Calculated properties

Compound & Case & Functional & Remark & Co 2p3/2 core-level shift with respect to the substrate line [eV] \\
\hline
clean Co(0001) & surface Co atom (bonded to H and 9 Co, and to Si of the adsorbate; 0.1 Å above the adsorbate-free surface's top heavy atom) beside reacted SiHMe3 (split into C3H9Si (on Co) and H (on Co)), adsorption density 1.19 nm⁻² & RPBE ΔSCF on r²SCAN+rVV10 geometries & its lab check passed, but had no case like this; other products may be lower; about the mean of a spin-split line & -0.17 \\
bare CoSi2(111) slab whose topmost trilayer is Si–Co–Si & surface Co atom (bonded to 7 Si, and to Ge of the adsorbate; 0.5 Å below the adsorbate-free surface's top heavy atom) beside reacted GeH4 (split into GeH2 (on Co and Si) and 2 × H (on Si)), adsorption density 0.91 nm⁻² & PBEsol ΔSCF on r²SCAN+rVV10 geometries & its lab check passed, but had no case like this; other products may be lower & 0.08 \\